Simulation summary

The etch step (*Si)2(*SiCl)Si• + CF3I(g) → (*Si)2(*SiCl)SiI + CF3(g) (the dangling bond taking I from CF3I) on (2×1) Si(100) with one chlorine atom chemisorbed on each atom of the surface dimers (periodic slab with a lateral area of 1.18 nm²) was studied in HSE06-D3(BJ)//r2SCAN+rVV10 with a ωB97M-V cluster correction (remark: r2SCAN+rVV10 missed its lab check on barriers; no saddle was found; semilocal DFT tends to lower or remove radicals' barriers), where its maximum energy increase from any state to any later state along the reaction path, counting desorption equals 0.10 eV.

The etch step *Hf + *OH + HCl(g) → *Hf-Cl + H2O(g) (HCl turning OH into H2O) on hydroxylated monoclinic HfO2(-111) with 2.3×10¹⁴ terminal and 2.3×10¹⁴ bridging OH/cm² (lateral cell area of 1.31 nm²) was studied in ωB97M-V//r2SCAN+rVV10 (remark: not checked against measurements; a barrierless path may exist; a better way to the gas may need less; a lower path may exist; other bonds change too), where its highest overall barrier between any state and a later state, with the desorption step counted equals 3.15 eV.

Within RPBE//r2SCAN+rVV10, the reaction O-H* + SiMe2(NMe2)2 → O-SiMe2(NMe2)* + HNMe2 (first ligand exchange) on α-cristobalite SiO2(101) with 4.9 single silanols per nm² (1.63 nm² cell) (remark: r2SCAN+rVV10 missed its lab check on barriers; a higher saddle may lie on the way; includes a rearrangement after desorption) is found to have an energetic span δE, max(E_j − E_i) with state j after state i, desorption included of 0.89 eV.